crystal, symmetry, theory, volume per atom [A^3/atom]
Mg6GaSn, No. 38, HSE06, 22.0